Simulation summary

formula & symmetry & system & method & remark & result & experiment \\
\hline
orthorhombic Zn4SSe2Te & #38 & - & revPBE+D3(BJ) & - & hole mass (harmonic mean over directions) 0.254 m_e & - \\
rock-salt silver monofluoride & #225 & - & PBE+D4 & doubtful; without LO-TO splitting & highest zone-center phonon 175 cm⁻¹ & zone-centre TO phonon 170 cm⁻¹ (NaCl structure) \\
orthorhombic NiPtPdMn & #47 & - & PBE & - & longest distance from Pt to its first shell of neighbours 2.738 Å & - \\
tetragonal ordered Ge0.5Si0.5S2 & #82 & - & PET-OMat-S (machine-learned potential) & - & shear modulus (Hill average) 16.12 GPa; Young's modulus (Hill average) 38.87 GPa; elastic constant C11 44.58 GPa; elastic constant C12 -0.85 GPa; elastic constant C13 19.30 GPa; elastic constant C33 37.51 GPa & - \\
orthorhombic ordered WGe0.25Si1.75 & #38 & at 4 GPa & LAK & - & density of states within about 0.4 eV of the Fermi level 0.089 states/eV per atom & - \\
hexagonal Au2Ge & #194 & - & LDA & doubtful: it includes the strain energy of another functional's geometry & formation energy 0.10 eV per atom & - \\
orthorhombic ordered InP0.4As0.6 & #44 & +2% biaxial strain in the (010) plane & PBE & - & energy relative to the unstrained cell 7.173 meV/atom; mean in-plane stress, positive in tension 1.996 GPa & - \\
trigonal Ga2In4NSb5 & #156 & - & PET-OMAD-S (machine-learned potential) & - & volume 29.1 Å³ per atom & - \\